Simulation summary

Formula  Space group  System  Functional  Remark  E_form [eV]
SrGeN2  P2_1/c  neutral nitrogen-site vacancy (V(N)) (3-fold site), 32-atom simulation cell, with respect to the elemental phases  HSE  -  2.3
Ge5Si7  Pm  neutral Ge vacancy (site 2 of 5), 24-atom cell, Si-rich  LDA  doubtful: it includes the strain energy of another functional's geometry  2.9